Computed values

[r2SCAN+SOC] Rh2Cu2WNb (Imm2, no. 44): DOS within ~0.2 eV of EF = 0.960 states/eV per atom
[N12] Bi4In2Ba3 (C2/m, no. 12), ε_[001] = +1.5%, uniaxial: DOS within ~0.2 eV of EF = 0.180 states/eV per atom
[optPBE-vdW] Sn2GeTe6 (R-3, no. 148) (remark: doubtful): DOS within ~0.2 eV of EF = 0.596 states/eV per atom
[DFT-r2SCAN] InTi2N (R3m, no. 160), -1.5% (11-20) biaxial strain: DOS within ~0.2 eV of EF = 0.544 states/eV per atom, average band velocity magnitude at EF = 2.948 10⁵ m/s, energy relative to the unstrained structure = 6.855 meV per atom, direction-averaged in-plane stress σip (positive for tension) = -5.042 GPa
[DFT-r2SCAN] V2NbGe6 (C222, no. 21), (010)-plane biaxial strain: -2.25%, cell clamped out of plane: DOS within ~0.2 eV of EF = 0.489 states/eV per atom, energy relative to the unstrained structure = 21.12 meV per atom, direction-averaged in-plane stress σip (positive for tension) = -10.23 GPa
[DFT-PBEsol] AuMgSb (F-43m, no. 216), -1% (001) biaxial strain: DOS within ~0.2 eV of EF = 0.179 states/eV per atom, average band velocity magnitude at EF = 6.974 10⁵ m/s, energy relative to the unstrained structure = 1.311 meV per atom, direction-averaged in-plane stress σip (positive for tension) = -0.907 GPa
[MS0] FeTi2Si2 (Immm): DOS within ~0.2 eV of EF = 0.698 states/eV per atom
[DFT-PBEsol] Be2Hg3Se3Te2 (R3m, no. 160), at a pressure of 4 GPa: DOS within ~0.2 eV of EF = 0.371 states/eV per atom